reaction Ni(iPr-dad)2(g) + 1/3 Si3H8(g) → NiSi(s) + 10/3 CH3CHCH2(g) + 2 CH3CN(g) + 2 HCN(g) + 10/3 H2(g), iPr-dad: 1,4-diisopropyl-1,4-diazabutadiene / ωB97M(2) with measured sublimation enthalpies and rev-vdW-DF2's formation energy of the solid (remark: the same calculation in ωB97M-V missed its lab check) / reaction enthalpy at 298 K 3.85 eV
diamond cubic Si [Fd-3m], Pt on Si's site, charge -1, spin 1/2, about C1 symmetry, nucleus: Si with 1 Pt at 2.32 Å and 3 Si at 2.34 to 2.40 Å, 2.32 Å from the atom with the most spin / r²SCAN on HSE06 geometries (remark: not the lowest state that a search found; the ground state is unsure) / spin density integrated over the atom's Voronoi cell 0.118 electrons
OH- and NH-terminated β-Si3N4(0001) (6.0 OH/nm², 6.0 NH/nm²), reaction O-H* + RuCpEt(CO)2 → O-Ru(C5H5)(CO)2* + C2H6 (RuCpEt(CO)2 = dicarbonyl(cyclopentadienyl)(ethyl)ruthenium), A = 1.50 nm² per cell / r²SCAN+rVV10 (remark: this method missed its lab check on barriers; the slab has a lower form) / activation barrier from the adsorbed state 1.40 eV / ΔETS (vs. separated reactants) 0.66 eV
amorphous SiO2 surface with an OH density of 4.1 nm⁻², reaction O-[C8H11O2Si]* + MoO2Cl2 → O-MoOCl2(O[C8H11O2Si])* at a full inhibitor layer of trimethoxy(phenyl)silane (bound by SiPh(OMe)3 + H* → SiC8H11O2* + CH4O; 2.1 per nm²), less one molecule per cell,, A = 1.45 nm², P = 10 Pa / transition-state theory on rev-vdW-DF2//r²SCAN+rVV10 (remark: not checked against measurements; one patch of a glass that a learned potential made; the product can fall back, so it assumes a further step that takes 1 s; the reference layer relaxed to a lower form; the slab has a lower form; with estimated vibrations) / base-10 logarithm of the per-site net rate in s⁻¹ at 250 °C, assuming no competing reactions -13.9 / base-10 logarithm of the per-site net rate in s⁻¹ at 400 °C, assuming no competing reactions -13.9 / base-10 logarithm of the per-site net rate in s⁻¹ at 550 °C, assuming no competing reactions -13.8